DFT results

ZnInGaO4 [R3m], N on O's site, on the 3a site with 3 Ga neighbours at a mean 1.91 Å, with the pure elements as reservoirs; DFT-HSE06 (remark: not converged with the cell's size; not checked against measurements); formation energy with Fermi level at valence band top (charge +1): 4.25 eV
1T-HfS2, gallium on the hafnium site, dopant-favourable growth limit, (Δμ_Ga, Δμ_Hf) = (-1.81, -5.1) eV with respect to the elements; r²SCAN+rVV10 with HSE06 band edges (remark: not checked against measurements); formation energy with Fermi level at valence band top (charge +1): 1.70 eV; formation energy with Fermi level at valence band top (charge -1): 2.03 eV; formation energy with Fermi level in mid gap: 1.10 eV
MgO, nitrogen interstitial, dopant-favourable growth limit, μ_N − μ_N(elemental) = -1.03 eV; r²SCAN with HSE06 band edges (remark: a lower state may be missing; the guest may have taken a host atom's site; an unsure finite-size correction; not checked against measurements); formation energy with Fermi level at valence band top (charge -3): 24.29 eV
Ta3N5 [Cmcm], Fe on Ta's site, on the 4c site with 6 N neighbours at a mean 2.08 Å, with chemical potentials relative to the elements of 0 eV for Fe and -1.68 eV for Ta; r²SCAN with HSE06 band edges (remark: the defect may not keep this charge in a larger cell; not checked against measurements); formation energy with Fermi level at valence band top (charge -4): 10.92 eV
tungstenite (WS2) [P6_3/mmc], fluorine interstitial, dopant-favourable growth limit, μ_F − μ_F(elemental) = -2.94 eV; r²SCAN+rVV10 with HSE06 band edges (remark: a lower state may be missing; not checked against measurements); formation energy with Fermi level at valence band top (charge +1): 2.72 eV; formation energy with Fermi level at valence band top (charge -1): 2.69 eV; formation energy with Fermi level in mid gap: 1.90 eV
SnZn2O4 [P4_122], bromine on the oxygen site, site 8d, CN = 3 Zn + 1 Sn, d_avg = 2.04 Å, growth limit giving the lowest formation energy, Δμ(Br) = -1.33 eV and Δμ(O) = -2.81 eV vs. the pure elements; r²SCAN with HSE06 band edges + a hydrogenic model with r²SCAN's band mass (remark: not converged with the cell's size; not checked against measurements); formation energy with Fermi level at valence band top (charge 0): 2.33 eV
In4AsP3 [P-43m], interstitial F, an ordered alloy, in the growth that favours it most, with chemical potentials relative to the elements of -3.55 eV for F; r²SCAN+rVV10 with HSE06 band edges + a hydrogenic model with r²SCAN's band mass (remark: a lower state may be missing; not checked against measurements); formation energy with Fermi level at valence band top (charge 0): 1.29 eV
2H-WSe2, chlorine on the selenium site, dopant-favourable growth limit, (Δμ_Cl, Δμ_Se) = (-1.42, -0.92) eV with respect to the elements; r²SCAN+rVV10 with HSE06 band edges (remark: not checked against measurements); formation energy with Fermi level at valence band top (charge +1): 0.44 eV; formation energy with Fermi level at valence band top (charge -1): 3.24 eV; formation energy with Fermi level in mid gap: 1.19 eV
ZrO2 [Pca2_1], nickel interstitial, dopant-favourable growth limit, μ_Ni − μ_Ni(elemental) = 0 eV; r²SCAN with HSE06 band edges (remark: a lower state may be missing; not checked against measurements); formation energy with Fermi level at valence band top (charge +4): -4.74 eV; formation energy with Fermi level at valence band top (charge +3): -3.92 eV; formation energy with Fermi level at valence band top (charge +2): -2.71 eV; formation energy with Fermi level at valence band top (charge +1): -0.18 eV; formation energy with Fermi level at valence band top (charge 0): 3.61 eV; formation energy with Fermi level at valence band top (charge -1): 8.49 eV
GaN, arsenic interstitial, dopant-favourable growth limit, μ_As − μ_As(elemental) = -0.63 eV; r²SCAN with HSE06 band edges (remark: a lower state may be missing; an unsure finite-size correction; not checked against measurements); formation energy with Fermi level at valence band top (charge +3): 4.38 eV
As2Se3 [C2/m], ruthenium interstitial, dopant-favourable growth limit, μ_Ru − μ_Ru(elemental) = -1.42 eV; r²SCAN+rVV10 with HSE06 band edges (remark: a lower state may be missing; not checked against measurements); formation energy with Fermi level at valence band top (charge +2): 1.12 eV; formation energy with Fermi level at valence band top (charge +1): 1.83 eV; formation energy with Fermi level at valence band top (charge 0): 2.16 eV; formation energy with Fermi level in mid gap: 2.16 eV
HfZrO4 [Cmmm], Ga on Hf's site, in the growth that favours it most, with chemical potentials relative to the elements of -3.57 eV for Ga and -9.21 eV for Hf; r²SCAN with HSE06 band edges (remark: the host itself is unstable; the chemical potentials are unsure; not checked against measurements); formation energy with Fermi level at valence band top (charge +2): 1.53 eV; formation energy with Fermi level at valence band top (charge -1): 2.99 eV; formation energy with Fermi level at valence band top (charge -3): 13.23 eV; formation energy with Fermi level in mid gap: 0.34 eV
alpha-Al2O3 [R-3c], sodium on the aluminum site, dopant-favourable growth limit, (Δμ_Na, Δμ_Al) = (-2.44, -6.62) eV with respect to the elements; r²SCAN with HSE06 band edges (remark: not checked against measurements); formation energy with Fermi level at valence band top (charge -2): 8.57 eV; formation energy with Fermi level in mid gap: 0.46 eV
wurtzite ZnO [P63mc], Sc on Zn's site, in the growth that favours it most, with chemical potentials relative to the elements of -4.73 eV for Sc and 0 eV for Zn; r²SCAN with HSE06 band edges + a hydrogenic model with r²SCAN's band mass (remark: not checked against measurements); formation energy with Fermi level at valence band top (charge 0): 0.62 eV
InAs, nickel on the indium site, dopant-favourable growth limit, (Δμ_Ni, Δμ_In) = (-0.37, -0.46) eV with respect to the elements; r²SCAN+rVV10 with HSE06 band edges (remark: the defect may not keep this charge in a larger cell; not checked against measurements); formation energy with Fermi level at valence band top (charge +1): 2.07 eV; formation energy with Fermi level at valence band top (charge -2): 3.20 eV
MgAl2O4 spinel [Fd-3m], Hf on Al's site, in the growth that favours it most, with chemical potentials relative to the elements of -0.73 eV for Hf and -0.41 eV for Al; r²SCAN with HSE06 band edges (remark: not checked against measurements); formation energy with Fermi level at valence band top (charge +1): -3.31 eV; formation energy with Fermi level at valence band top (charge -1): 10.14 eV; formation energy with Fermi level in mid gap: 0.28 eV
Al7ScN8 [Cm], chromium on the aluminum site, ordered alloy, Wyckoff position 2a, neighbors: 4 N, mean distance 1.91 Å, optimal growth conditions for incorporation on this site, element-referenced chemical potentials Cr: 0 eV, Al: -1.46 eV; r²SCAN with HSE06 band edges (remark: the host itself is unstable; the chemical potentials are unsure; not checked against measurements); formation energy with Fermi level at valence band top (charge +2): -2.29 eV; formation energy with Fermi level at valence band top (charge +1): -1.28 eV; formation energy with Fermi level at valence band top (charge 0): 1.48 eV; formation energy with Fermi level at valence band top (charge -1): 5.14 eV; formation energy with Fermi level at valence band top (charge -2): 9.86 eV; formation energy with Fermi level in mid gap: 1.39 eV
rutile SnO2 [P4_2/mnm], bromine on the oxygen site, dopant-favourable growth limit, (Δμ_Br, Δμ_O) = (-1.25, -2.81) eV with respect to the elements; r²SCAN with HSE06 band edges + a hydrogenic model with r²SCAN's band mass (remark: not converged with the cell's size; not checked against measurements); formation energy with Fermi level at valence band top (charge 0): 4.07 eV
InSb, titanium on the indium site, dopant-favourable growth limit, (Δμ_Ti, Δμ_In) = (-0.98, -0.21) eV with respect to the elements; r²SCAN+rVV10 with HSE06 band edges (remark: an unsure finite-size correction; not checked against measurements); formation energy with Fermi level at valence band top (charge +1): 1.27 eV; formation energy with Fermi level at valence band top (charge 0): 1.54 eV; formation energy with Fermi level at valence band top (charge -1): 2.20 eV; formation energy with Fermi level in mid gap: 1.45 eV
zinc-blende CdS, arsenic on the cadmium site, dopant-favourable growth limit, (Δμ_As, Δμ_Cd) = (0, -1.28) eV with respect to the elements; r²SCAN with HSE06 band edges + a hydrogenic model with r²SCAN's band mass (remark: not checked against measurements); formation energy with Fermi level at valence band top (charge 0): 2.09 eV
Dy2O3 [Ia-3], silicon interstitial, dopant-favourable growth limit, μ_Si − μ_Si(elemental) = 0 eV; r²SCAN with HSE06 band edges (remark: a lower state may be missing; an unsure finite-size correction; the guest's 4f shell is frozen; not checked against measurements); formation energy with Fermi level at valence band top (charge +4): -10.48 eV; formation energy with Fermi level in mid gap: 0.42 eV
BN [F-43m], Na on B's site, in the growth that favours it most, with chemical potentials relative to the elements of -0.07 eV for Na and -1.6 eV for B; r²SCAN with HSE06 band edges + a polaron self-interaction correction (remark: not converged with the cell's size; not checked against measurements); formation energy with Fermi level at valence band top (charge -1): 11.27 eV
ferroelectric LiNbO3 [R3c], interstitial P, in the growth that favours it most, with chemical potentials relative to the elements of -0.66 eV for P; r²SCAN with HSE06 band edges (remark: a lower state may be missing; not checked against measurements); formation energy with Fermi level at valence band top (charge +4): -11.41 eV; formation energy with Fermi level at valence band top (charge +3): -9.21 eV
InP, zirconium on the indium site, dopant-favourable growth limit, (Δμ_Zr, Δμ_In) = (-2.97, -0.51) eV with respect to the elements; r²SCAN+rVV10 with HSE06 band edges (remark: not checked against measurements); formation energy with Fermi level at valence band top (charge +1): 1.08 eV; formation energy with Fermi level at valence band top (charge -1): 4.40 eV; formation energy with Fermi level in mid gap: 1.79 eV